Formula; Case; Functional; Remark; Result
(0001)-oriented wurtzite Al₀.₆₇Sc₀.₃₃N between shorted (110)-oriented tungsten electrodes; 8 cation planes thick, ordered alloy with zigzag chains of the rarer cation, bcc W strained to fit the film, abrupt single-domain model, with 1/3 N removed for each outermost cation at its top interface; r2SCAN+rVV10; not checked against measurements; "ferroelectric modulation of the two-interface mean electron barrier (P↑ minus P↓) -0.16 eV; Eup − E_down per unit area 0.57 J/m²; bias VTE on the top electrode for degenerate ±P states (linear approximation) -0.26 V"
ferroelectric Pca2_1 HfO₂(001) film sandwiched between W(110) electrodes under short-circuit conditions; 8 cation planes thick, bcc W strained to fit the film, abrupt single-domain model, polarization counted from cubic fluorite, with 1 O removed for each outermost cation at its top interface; RPBE on r2SCAN+rVV10 geometries; not checked against measurements; "ferroelectric modulation of the two-interface mean electron barrier (P↑ minus P↓) -0.80 eV; Eup − E_down per unit area 0.57 J/m²"
ferroelectric Pca2_1 Hf₀.₅Zr₀.₅O₂(001) film sandwiched between W(110) electrodes under short-circuit conditions; 8 cation planes thick, ordered alloy, bcc W strained to fit the film, abrupt single-domain model, polarization counted from cubic fluorite, with Hf in place of all the outermost cations at its top interface; r2SCAN+rVV10; not checked against measurements; "ferroelectric modulation of the two-interface mean electron barrier (P↑ minus P↓) -0.02 eV; Eup − E_down per unit area 0.02 J/m²; bias VTE on the top electrode for degenerate ±P states (linear approximation) -0.01 V"
a shorted capacitor of polar (Pca21) Hf0.5Zr0.5O2 (111) between Rh(111) electrodes; 6 cation planes thick, ordered alloy, fcc Rh strained to fit the film, abrupt single-domain model, polarization counted from cubic fluorite, with 1/2 O removed for each outermost cation at its top interface; TASK on r2SCAN+rVV10 geometries; not checked against measurements; ferroelectric modulation of the two-interface mean electron barrier (P↑ minus P↓) -0.04 eV
a shorted capacitor of tetragonal (P4mm) PbTiO3 (001) between RuO2-ended SrRuO3(001) electrodes; 17 cation planes thick, ending in PbO, cubic perovskite SrRuO3 strained to fit the film, abrupt single-domain model, with Ca in place of all the outermost cations at its top interface; r2SCAN+rVV10; "not checked against measurements; sensitive to spin; a band edge is near the Fermi level in r2SCAN+rVV10, so carriers may spill into the film"; ferroelectric modulation of the two-interface mean electron barrier (P↑ minus P↓) -0.19 eV
a shorted capacitor of polar (Pca21) Hf0.5Zr0.5O2 (001) between Ta-ended TaN(111) electrodes; 8 cation planes thick, ordered alloy, rock-salt TaN strained to fit the film, abrupt single-domain model, polarization counted from cubic fluorite, with 1/2 O added and 1/2 H added for each outermost cation at its top interface; PBEsol on r2SCAN+rVV10 geometries; "not checked against measurements; an electrode reconstructed; a band edge may be pinned at the Fermi level"; ferroelectric modulation of the two-interface mean electron barrier (P↑ minus P↓) 0.09 eV
ferroelectric Pca2_1 ZrO₂(001) film sandwiched between Mo(110) electrodes under short-circuit conditions; 8 cation planes thick, bcc Mo strained to fit the film, abrupt single-domain model, polarization counted from cubic fluorite, with 1/2 F added for each outermost cation at its top interface; TASK on r2SCAN+rVV10 geometries; not checked against measurements; ferroelectric modulation of the two-interface mean electron barrier (P↑ minus P↓) 0.04 eV
a shorted capacitor of polar (Pca21) Hf0.5Zr0.5O2 (111) between Pt(111) electrodes; 6 cation planes thick, ordered alloy, fcc Pt strained to fit the film, abrupt single-domain model, polarization counted from cubic fluorite, with Nb in place of all the outermost cations and 1/2 O added for each outermost cation at its top interface; r2SCAN+rVV10; "not checked against measurements; an electrode reconstructed; rough, as the potential in the film isn't linear"; ferroelectric modulation of the two-interface mean electron barrier (P↑ minus P↓) 0.06 eV